## the reaction CoH(PF3)4* → Co(PF3)4* + H* on Co/Si-terminated CoSi(100) precovered with 2.6 PF3 per nm², 1.56 nm² cell
rev-vdW-DF2 results
breaking Co-H bond distance at the TS: 2.88 Å
rigid-slab imaginary frequency at the first-order saddle point, given as a positive number: 278 cm⁻¹
q_ads(TS), net Bader charge: -0.68 e
zero-point energy correction to the forward activation energy: -0.09 eV